formula & system & theory & remark & out-of-plane polar cation–anion displacement in cation layer 8 [angstrom] \\
\hline
short-circuited W(110)/HfO$_2$(001)/W(110) capacitor with a polar Pca2_1 film & 8 cation planes thick, bcc W strained to fit the film, abrupt single-domain model, polarization counted from cubic fluorite, with 1 O added for each outermost cation at its top interface, polarized toward the top interface, planes counted from the interface that the polarization points away from & r2SCAN+rVV10 & not checked against measurements & 0.27 \\